Computed values

At the HSE06-D3(BJ)//r²SCAN+rVV10 level, the ligand transfer Cl* + Hacac → acac* + HCl, which hands acac to a top La atom (originally bonded to 8 Cl) on LaCl₃(101̄0) (in-plane supercell area: 1.96 nm2) (remark: r2SCAN+rVV10 missed its lab check on barriers; a lower path may exist) shows an intrinsic barrier from the adsorbed state of 0.86 eV, an energy of the TS referenced to the separated reactants of -0.48 eV, a reverse barrier height referenced to the adsorbed products of 0.08 eV and a largest cumulative energy rise from any state to a later one on the reaction and desorption pathway of 1.09 eV.
At the r²SCAN+rVV10 on r²SCAN geometries level, an added Ti atom in a-SiCN:H (H content 21 at.%) (ensemble mean over amorphous models, lowest-energy site in each) (remark: not checked against measurements; the glass is a bond-switching model; the guest binds to a flaw of the glass in some cells) shows a transition level ε(0/2+) measured from the VBM of 0.79 eV.
At the harmonic transition-state theory on rev-vdW-DF2 level, H loss from cyclo[C(CH)CCCHCH(O)]* to the surface, giving cyclo[C(CH)CCCCH(O)]* + H*, on Ir(100) (remark: this method missed its lab check on barriers) shows a log10 kf(200 °C) in s⁻¹ of 4.2, a log10 kf(300 °C) in s⁻¹ of 5.8, a log10 kf(400 °C) in s⁻¹ of 6.9 and a 300 °C reverse rate constant per site at unit coverages, log10(k/s⁻¹) of 8.1.
According to r²SCAN, an O atom (bonded to 2 In, 1 Ga and 1 Zn; to 2 In and 1 Ga without the defect; 2.64 Å from the defect) at interstitial H (charge -1; as H on metal; nearest metals In at 1.7 Å, Ga at 2.5 Å, Ga at 3.1 Å, Ga at 3.1 Å and In at 3.2 Å) in non-crystalline In–Ga–Zn oxide with [In]:[Ga]:[Zn] = 1:2:1 (remark: such values missed their lab check; a learned potential made the glass; usually not the lowest form at this charge) has a ¹⁷O quadrupolar coupling constant C_Q of 3.98 MHz and a η (EFG) of 0.47.
According to rev-vdW-DF2//r²SCAN+rVV10, the reaction HBr(g) → Br(surface) + 1/2 H2(g) on Br/Ag(111) with 1.2 Br atoms nm⁻² adsorbed on the originally clean surface (in-plane supercell area: 0.86 nm2) (remark: r2SCAN+rVV10 missed its lab check) has an average reaction energy from zero to this coverage of -1.14 eV.
At the r²SCAN with half a core hole level, an O atom (neighbours Ga at 1.86 Å (which has 4 O), Zn at 1.89 Å (4 O), In at 2.15 Å (6 O)) in non-crystalline In–Ga–Zn oxide with [In]:[Ga]:[Zn] = 2:1:3 (no defects, quench #6, broadening = 1 eV, energy calibrated to expt. ZnO peak) (remark: such values missed their lab check; a learned potential made the glass) shows a photon energy at which the O K-edge absorption cross section first reaches 0.25 Mb of 532.32 eV, an absorption-weighted mean photon energy ⟨E⟩ at the O K edge from 528 to 548 eV of 538.40 eV, a location of the 1st of 2 maxima in the O K-edge absorption cross-section of 534.9 eV and an energy of the 2nd of 2 peaks in the O K-edge XANES of 536.9 eV.
At the r²SCAN ΔSCF on r²SCAN+rVV10 geometries level, an O atom (in a molecule with no bond to the surface; bonded to C and Ir; one of 6 alike) of intact adsorbed Ir(acac)3 on hydroxylated alpha-phase Al₂O₃ (0001) with 15.3 × 10¹⁴ bridging OH groups per cm² (θ = 0.73 nm⁻²) (remark: not checked against measurements) shows a core-level O 1s binding-energy shift (relative to O bonded to C and Ir in gaseous Ir(acac)3) of -0.44 eV, an initial-state part of the O 1s shift (relative to O bonded to C and Ir in gaseous Ir(acac)3) of 0.10 eV and a final-state (screening) part of the O 1s shift (relative to O bonded to C and Ir in gaseous Ir(acac)3) of -0.54 eV.
At the r²SCAN level, an O atom (bonded to 2 Ga and 1 Zn; to 2 Ga and 2 Zn without the defect; 1.79 Å from the defect) at an O vacancy (charge 0; the missing O was bonded to 3 Ga; nearest metals Ga at 1.4 Å, Ga at 2.2 Å, Ga at 2.8 Å, Zn at 3.3 Å and Ga at 3.3 Å) in amorphous GaZnO_x (Ga/Zn = 2/1) (remark: not checked against measurements; a learned potential made the glass; with the core hole its sign may differ) shows an O 1s BE shift (initial state only) vs. mean O BE of the defect-free film of 0.51 eV and an initial-state chemical shift of the O 1s XPS binding energy from the same atom's defect-free value of 0.00 eV.
At the r²SCAN level, the arsenic-vacancy–hydrogen complex near the interface of Al₂O₃-capped cation-terminated In₀.₅Ga₀.₅As(001) (2.0 Å below interface 1 on the In₀.₅Ga₀.₅As side, top Al₂O₃/cation-terminated In₀.₅Ga₀.₅As(001) interface) (remark: one site in one model; one charge is only metastable; the passivant doesn't stay bonded at the defect; includes a wider rearrangement of the stack; the same calculation in HSE06 missed its lab check) shows an energy of the 0/-2 transition level relative to the valence-band edge of In₀.₅Ga₀.₅As of 1.08 eV.
At the RPBE//rev-vdW-DF2 level, the reaction Al(acac)(CH3)* → Al(CH3)* + acac* on Al/Cu-terminated θ-CuAl2(101) (acac: acetylacetonate) (remark: this method puts whole depositions too far uphill) shows an energy change of the surface reaction, each species adsorbed on its own of 0.19 eV.
At the r²SCAN+rVV10 on rev-vdW-DF2 geometries level, an ordered monolayer of the phosphonic acid C11H25O4P (R-PO(OH)2 → RPO3H* + ½ H2, R = 11-hydroxyundecyl) on adsorbate-free Al(111) surface (Γ = 3.63 molecules nm⁻², 1/cell) (remark: not checked against measurements) shows a substrate work function before coating of 4.17 eV.
According to DD-PBE0 on HSE06 geometries, the S(O)-Nb(Hf) complex in m-HfO₂ (charge 0, spin 1/2, on the O site with 3 Hf at a mean 2.08 Å, about C1 symmetry, nucleus: O with 2 Hf at 2.07 to 2.08 Å and 1 Nb at 2.09 Å, 2.09 Å from the atom with the most spin) (remark: the sign means little, as η is near 1) has a ¹⁷O quadrupolar coupling constant CQ of 2.32 MHz.
At the r²SCAN+rVV10 level, the etch step (*Si)Si(OH)3 + H2O2(g) → *Si(OH) + Si(OH)4(g) (H2O2 breaking the last Si-Si back bond; once the site has reacted with 2 H2O) on (110)-oriented silicon in which every top surface atom carries one H atom (lateral cell size: 1.25 nm²) (remark: may include the relief of strain in an etched pit) shows a change in outward dipole moment per cell after the reaction step and removal of any gaseous product, relative to the surface before the step of -0.03 e Å.
According to optB88-vdW//rev-vdW-DF2, the reaction hfac* → CF2C(O)CHC(CF3)O* + F* on Al/Cu-terminated η2-CuAl(001) (axes b < c < a) (hfac: hexafluoroacetylacetonate) (remark: the same calculation in rev-vdW-DF2 missed its lab check; the top lies below the separated reactants or products) has an Ea from the adsorbed reactant of -0.01 eV.
At the r²SCAN level, Ca migration by the vacancy mechanism in NiSi (Pnma) (on Si's site, paired with a vacancy of Si, axes b < a < c) (remark: not checked against measurements; the host rearranges differently round the pair and the lone vacancy) shows a solute–vacancy binding enthalpy at 0 K (positive when the pair is bound) of 0.79 eV.
According to r²SCAN-D4//ωB97X-D3(BJ), the gas-phase ion-pair formation e⁻ + Si(GeH3)(NMe2)3 → Si(GeH3)(NMe2)2⁻ + NMe2⁺ (rearranged) + e⁻ (remark: not checked against measurements) has a thermochemical reaction threshold ΔE(0 K) of 8.37 eV.
At the HSE06 level, a regular As-As bond with added H near the interface of Al2O3 on As-terminated GaAs(001) (1.0 Å into the GaAs from interface 1, the upper As-terminated (001) face of GaAs against Al2O3) (remark: one site in one model; not checked against measurements) shows an energy released on binding a free H atom, with the defect in charge state 0 both before and after of 1.51 eV, an energy released on binding a free H atom, with the defect in charge state -1 both before and after of 2.87 eV, an E_bind(H) (isolated-atom reference, exothermic positive, EF at midgap of GaAs) of 1.96 eV and a binding energy relative to an isolated H atom with the Fermi level at the conduction band minimum of GaAs (positive = bound) of 2.58 eV.
According to LDA, Mg-Hf co-doped h-BN-like AlN (8.33% Mg, 8.33% Hf of cation sites), constrained to be planar (εxx = εyy = 0% referred to the wurtzite phase's (0001) plane, one SQS realization, Al₄₀Mg₄Hf₄N₄₈) (remark: not checked against measurements) has a unit-cell dimension a of 3.155 Å and a c-axis lattice constant of 4.416 Å.
According to DD-RSH-CAM, the point defect Pd(Hf) in HfZrO₄ (#2) (alloy with an ordered atomic arrangement) (remark: less sure for a partly filled d or f shell) has a transition level ε(-/0) measured from the VBM of 2.62 eV, a transition level ε(-/0) measured down from the CBM of 3.91 eV, a transition level ε(2-/-) measured from the VBM of 3.00 eV, a transition level ε(2-/-) measured down from the CBM of 3.53 eV, a transition level ε(3-/2-) measured from the VBM of 4.76 eV and a transition level ε(3-/2-) measured down from the CBM of 1.77 eV.
According to collision-limit rate theory on PW6B95-D3(BJ)//ωB97X-D3(BJ), the gas-phase ligand exchange Co(tmeda)Cl2 + Al(CH3)3 → Co(tmeda)(CH3)Cl + Al(CH3)2Cl (tmeda: tetramethylethylenediamine) (remark: not checked against measurements; no saddle was found, and the real rate may be far lower) has a base-10 logarithm of an upper limit to the limiting high-pressure rate constant k∞ in cm³ molecule⁻¹ s⁻¹ at 100 °C of -13.2, a base-10 logarithm of an upper limit to the limiting high-pressure rate constant k∞ in cm³ molecule⁻¹ s⁻¹ at 200 °C of -12.2, a base-10 logarithm of an upper limit to the limiting high-pressure rate constant k∞ in cm³ molecule⁻¹ s⁻¹ at 300 °C of -11.5 and a base-10 logarithm of an upper limit to the limiting high-pressure rate constant k∞ in cm³ molecule⁻¹ s⁻¹ at 400 °C of -11.0.
At the ωB97M-V/SMD//B3LYP-D4 level, the aqueous cleavage of the Si-O bond of Si(OH)2-O in the ring Si(OH)2O(SiH2O)3 (a cluster model of SiO2) by F⁻ with NH4⁺ (explicit solvation by 3 extra waters, 1 molar etchant in preassociated form, associative channel) (remark: this method missed its lab check) shows a gas-phase electronic contribution to the activation free energy at 25 °C of -52.4 kJ/mol, a continuum solvation contribution to the Gibbs energy of activation at 25 °C of 32.7 kJ/mol, a vibrational zero-point term in the activation Gibbs energy at T = 25 °C of 16.1 kJ/mol, a thermal correction to ΔH‡ at 25 °C (ZPE not included) of -4.4 kJ/mol and a −TΔS‡ at 25 °C of 67.5 kJ/mol.
According to PW6B95-D3(BJ)//ωB97X-D3(BJ), the product complex of the gas-phase ligand exchange PtH(CH3)(cod) + BH3 → PtH2(cod) + BH2CH3 (singlet; cod: 1,5-cyclooctadiene) (remark: not checked against measurements) has a ΔH_298 with respect to the isolated reactants of -146.1 kJ/mol.
According to PBEsol, a single Au atom adsorbed on Ru(101̄0) (remark: the same calculation in r2SCAN+rVV10 missed its lab check on barriers) has a lowest hopping diffusion barrier of 0.243 eV and an Ea for hopping along the second-fastest diffusion direction of 0.673 eV.
At the r²SCAN level, a Zn atom (with a share of the trapped electrons; neighbours O at 2.01, 2.04 and 2.09 Å; nearest metal In at 2.84 Å; 1.75 Å from the defect) at an O vacancy holding one H (charge -1; as H on metal; the missing O was bonded to 2 In and 2 Zn; nearest metals Zn at 1.8 Å, In at 1.8 Å, Zn at 2.3 Å, In at 2.3 Å and Zn at 3.3 Å) in amorphous In-Zn oxide (In:Zn = 2:1) (remark: a learned potential made the glass; the structure isn't a minimum in HSE06; it may ionize in a larger cell; metals trap two of the electrons, and in HSE06 such forms are almost never as stable as charge +1) shows an excess s-electron population in the atomic sphere over that of the same atom in the absence of the defect of 0.05.